DFT results

Calculations on BaNiBiO6 [P312] (with the lattice vectors of BaPtBiO6) with r2SCAN yield a mean distance to the nearest neighbour of 2.013 Å and a mean distance from the Ni site to its 6 nearest neighbours of 1.888 Å. Calculations on MgZnSn [F-43m] with r2SCAN yield a computed band gap of 0.00 eV. With HSE06, we obtain for Cs2MgPbS4 [I-42m] a formation energy of -0.97 eV per atom. Calculations on Zr3Cu2AuAl3 [P-62m] with PET-MAD-S 1.6 (machine-learned potential) yield a shear modulus (Hill average) of 63.45 GPa, a Young's modulus (Hill average) of 163.1 GPa, an elastic constant C11 of 197.5 GPa, an elastic constant C12 of 84.63 GPa, an elastic constant C13 of 97.55 GPa and an elastic constant C33 of 184.2 GPa. With HSE06, we obtain for Ti3MoSi2 [Fmm2] a volume of 14.9 Å³ per atom. With HSE06, we obtain for half-Heusler HfPtGe [F-43m] (uniaxial ε_[001] = +3.6%, ε⊥ = 0) a lowest optical phonon at the zone centre (negative if imaginary) of 156.5 cm⁻¹. Calculations on EuMoCoP2 [I-4m2] (with the lattice vectors of EuFeCoP2) with PBEsol (remark: without LO-TO splitting) yield a highest zone-center phonon frequency of 468 cm⁻¹. Calculations on chalcopyrite ZnSnAs2 (+1% isotropic strain within the (001) plane) with LDA yield an energy relative to the unstrained cell of 1.388 meV/atom and a mean in-plane stress, positive in tension of 0.914 GPa. Calculations on ScCu4Cd [F-43m] with optPBE-vdW yield a density of states within about 0.2 eV of the Fermi level of 0.488 states/eV per atom. With PBEsol, we obtain for ScHfRh2 [Fm-3m] a volume of 16.6 Å³ per atom. With r2SCAN, we obtain for Rh4As4SO3 [Cm] a mean distance from the O site to its 4 nearest neighbours of 2.230 Å. Calculations on NbMo2 [Cmcm] (under 2 GPa pressure) with SevenNet-l3i5 (machine-learned potential) (remark: without LO-TO splitting) yield a highest zone-center phonon frequency of 218 cm⁻¹. With LAK, we obtain for Mg3ZnSe4 [P4/mmm] (remark: doubtful) a hole mass (harmonic mean over directions) of 0.514 m_e. Calculations on K2CdSiS4 [C2] with HSE06 (remark: without LO-TO splitting) yield a highest zone-center phonon frequency of 516 cm⁻¹. Calculations on Cu3Si [P4/mmm] with PBEsol yield a density of states within about 0.4 eV of the Fermi level of 0.297 states/eV per atom. With HSE06, we obtain for V2Fe [Fddd] a lowest optical phonon at the zone centre (negative if imaginary) of 105.2 cm⁻¹. Calculations on SiGe [R-3m] (-0.75% isotropic strain within the (0001) plane) with r2SCAN yield a volume of 21.1 Å³ per atom. With RS-DDH, we obtain for CsRbBi2S4 [C2] ([100], [010] shear strain component = +2.4%) a computed band gap of 3.17 eV. With HSE06, we obtain for Mg2CdHgS2Se2 [Pmm2] a computed band gap of 2.03 eV. With TASK, we obtain for Al4NPAs2 [I-4] (remark: doubtful) a hole mass (harmonic mean over directions) of 1.569 m_e. With r2SCAN, we obtain for Mg6SeS5 [P-62m] a static dielectric constant of 13.6. With PBEsol+D3, we obtain for LiAg3I4 [I-42m] (+2% isotropic strain within the (001) plane) an energy relative to the unstrained cell of 0.732 meV/atom and a mean in-plane stress, positive in tension of 0.172 GPa. Calculations on GaAsO4 [Cmmm] with BLYP (remark: doubtful) yield a mean electronic relative permittivity of 4.405 and a long-wavelength refractive index (mean over directions) of 2.099. With r2SCAN, we obtain for AlB3PNAs2 [Cm] a formation energy of 0.00 eV per atom.